Simulation summary

r²SCAN run on a-InGaZnO4 model prepared by cooling at 270 K/ps, Ga atom (bonded to 4 O; to 5 O without the defect; 2.28 Å from the defect) at an O vacancy (charge +2; the missing O was bonded to 1 In, 2 Ga and 1 Zn; nearest metals Ga at 2.1 Å, In at 2.2 Å, Ga at 2.3 Å, Zn at 2.4 Å and Ga at 3.6 Å) (remark: not checked against measurements; a learned potential made the glass; without the cell's charged background, about 0.2 eV higher per unit of positive charge; with the core hole its sign may differ) finished: Ga 1s XPS binding energy shift (initial-state approximation) referenced to the mean of all Ga sites in the defect-free film = 0.38 eV, initial-state ΔBE(Ga 1s) vs. the same atom without the defect = 0.47 eV